{"compound": "Sb4SeTe5", "space_group": "R3m", "system": "As on the Se site, 1 in every 4 substituted", "method": "r2SCAN+D3(BJ)", "energy of substitution [eV]": 0.77}